Calculated properties

formula & system & theory & remark & log10 of an upper bound on the high-pressure rate constant in s⁻¹ at 200 °C & log10 of an upper bound on the high-pressure rate constant in s⁻¹ at 300 °C & log10 of an upper bound on the high-pressure rate constant in s⁻¹ at 400 °C \\
\hline
gas-phase reaction GaF3(NCMe) → GaF3 + MeCN & NCMe: acetonitrile & a collision-limit estimate on ωB97M-V//PBE0-D3(BJ) & not checked against measurements & 4.8 & 7.0 & 8.4 \\
the gas-phase reaction GaBr3(PH3) → GaBr3 + PH3 & - & a collision-limit estimate on r²SCAN-D4//PBE0-D3(BJ) & not checked against measurements & 10.1 & 11.4 & 12.2 \\
gas-phase reaction AlMe2(nPr) → AlMe2 + nPr & - & a collision-limit estimate on ωB97M-V//PBE0-D3(BJ) & not checked against measurements & -17.8 & -11.4 & -6.8 \\
the gas-phase reaction GaMe2F → GaMe2 + F & - & a collision-limit estimate on ωB97M-V//PBE0-D3(BJ) & not checked against measurements & -45.3 & -34.5 & -26.8 \\
gas-phase reaction Ir(C5Me5)(CO)2 → Ir(CO)2 + C5Me5 & - & a collision-limit estimate on r²SCAN-D4//PBE0-D3(BJ) & not checked against measurements; spin-orbit coupling is treated only roughly & -21.3 & -14.1 & -9.0 \\
gas-phase reaction GeH3(iPr) → GeH3 + iPr & - & a collision-limit estimate on CCSD(T)//PBE0-D3(BJ) & not checked against measurements & -14.5 & -8.7 & -4.6 \\
gas-phase reaction Cu(acac)(vtms) → Cu(acac) + SiMe3(vinyl) & acac: acetylacetonato, vtms: vinyltrimethylsilane & a collision-limit estimate on ωB97M(2)//PBE0-D3(BJ) & not checked against measurements & -1.2 & 2.5 & 5.0 \\
gas-phase reaction SnMe2(NMe2)2 → SnMe(NMe2)2 + Me & - & a collision-limit estimate on CCSD(T)//PBE0-D3(BJ) & not checked against measurements & -11.8 & -6.5 & -2.8 \\
the gas-phase reaction Ti(CH2tBu)(NMe2)3 → Ti(NMe2)3 + CH2tBu & - & a collision-limit estimate on PBE0-D3(BJ) & not checked against measurements & -6.4 & -1.7 & 1.6 \\
gas-phase reaction IrCp(CO)(SMe2) → IrCp(CO) + Me2S & - & a collision-limit estimate on ωB97M-V//PBE0-D3(BJ) & not checked against measurements; a ground state's spin is unsure & -2.4 & 1.4 & 4.2 \\
gas-phase reaction [Ca(OH)2]2 → 2 Ca(OH)2 & - & a collision-limit estimate on ωB97M(2)//PBE0-D3(BJ) & not checked against measurements & -11.0 & -6.1 & -2.7 \\
the gas-phase reaction RhCl → Rh + Cl & - & a collision-limit estimate on ωB97M-V//PBE0-D3(BJ) & not checked against measurements; spin-orbit coupling is treated only roughly; spin-contaminated; a ground state's spin is unsure & -25.2 & -18.2 & -13.3 \\